DFT-PBEsol gives PZO (PbZrO<sub>3</sub>) in P4mm, #99 (cell parameters taken from PbTiO<sub>3</sub>) a calculated direct band gap of 2.469 eV. DFT-r2SCAN gives VZnK<sub>2</sub>O<sub>4</sub> in Cmc2<sub>1</sub>, #36 a total magnetic moment per atom of 0.1 Bohr magnetons per atom. vdW-DF-cx predicts that an ultrathin sheet of TiZrHfSe<sub>6</sub> (+2.4% equibiaxial in-plane strain) has a calculated direct band gap of 0.291 eV. PET-OMat-S (machine-learned potential) predicts that Ni<sub>3</sub>FeB<sub>2</sub> in Fmm2, #42 (+3% axial strain in the [010] direction) (remark: not the ground state) has an average volume per atom of 9 Å3/atom. WC predicts that PbSi<sub>7</sub>C<sub>8</sub> in P3m1, #156 (remark: doubtful: it includes the strain energy of another functional's geometry) has a ΔE<sub>f</sub> of 0.1 eV/atom. DFT-PBE predicts that ZrHf<sub>2</sub>C<sub>2</sub>N in P3m1, #156 (biaxially strained by -1.2% in the (0001) plane) has an electronic density of states near the Fermi level (within about 0.2 eV) of 0.168 states/eV per atom, an energy relative to the unstrained structure of 6.369 meV per atom and a ⟨σ<sub>∥</sub>⟩ (tension positive) of -6.836 GPa. LAK gives PdAgCuBi in P3m1 (on the lattice of PdAgCuIn) an electronic density of states near the Fermi level (within about 0.2 eV) of 0.299 states/eV per atom. LAK predicts that RuY<sub>3</sub> in Pnma, #62 has an average volume per atom of 28 Å3/atom. DFT-PBEsol gives SnGe<sub>2</sub>Si<sub>3</sub>N<sub>8</sub> in Pm, #6 (biaxially strained by +1.2% in the (001) plane) an average volume per atom of 12 Å3/atom. DFT-PBE predicts that Sr2ScNbO6 in I4/mmm (remark: doubtful: it includes the strain energy of another functional's geometry) has a relative energy vs. Amm2 ordering of -31.35 meV per atom. DFT-PBEsol gives silver antimony selenide (AgSbSe<sub>2</sub>) in R-3m, #166 a density of 7.059 g/cm^3, an average nearest-neighbour interatomic distance of 2.815 Å, an a-axis lattice constant of 4.070 Å, a c of 19.07 Å and an avg. NN distance at the Sb site (6 neighbors) of 2.882 Å. Experiment gives it a density of 6.6 g/cm³ (rhombohedral). rev-vdW-DF2 predicts that ReTaSe<sub>4</sub> in P2/m, #10 has an average volume per atom of 21 Å3/atom. DFT-PBEsol gives Zn<sub>2</sub>CdMgTe<sub>4</sub> in Pm, #6 (remark: without LO-TO splitting) a highest Γ-point phonon frequency of 275 cm⁻¹. DFT-PBE gives AgAlMn2O6 in P4/mmm an average volume per atom of 10 Å3/atom. DFT-PBE predicts that Al<sub>2</sub>Cu<sub>3</sub>Pt<sub>3</sub> in R-3m, #166 (cell parameters taken from Ag<sub>3</sub>Cu<sub>3</sub>Al<sub>2</sub>) has an electronic density of states near the Fermi level (within about 0.2 eV) of 0.378 states/eV per atom. DFT-PBEsol predicts that CuPt-ordered InP<sub>0.5</sub>As<sub>0.5</sub> (biaxially strained by -1% in the (0001) plane) has a (0001) out-of-plane strain of 0.611 %.